{"compound": "α-Ga2O3", "space_group": "R-3c", "system": "Na dopant on a Ga site, charge state -2, free-carrier scattering neglected, defect concentration 1 × 10²⁰ cm⁻³", "method": "PBEsol (partly with r²SCAN force constants) + T-matrix and Boltzmann transport", "remark": "the same calculation in r2SCAN missed its lab check on dopants that give free carriers", "avg. phonon-defect scattering rate (ΔM only, f = 1.5 THz) [ns⁻¹]": 0.12, "avg. phonon-defect scattering rate (ΔM only, f = 2 THz) [ns⁻¹]": 0.37, "avg. phonon-defect scattering rate (ΔM only, f = 3 THz) [ns⁻¹]": 2.1, "avg. phonon-defect scattering rate (ΔM only, f = 4 THz) [ns⁻¹]": 10, "avg. phonon-defect scattering rate (ΔM only, f = 6 THz) [ns⁻¹]": 38, "avg. phonon-defect scattering rate (ΔM only, f = 8 THz) [ns⁻¹]": 43}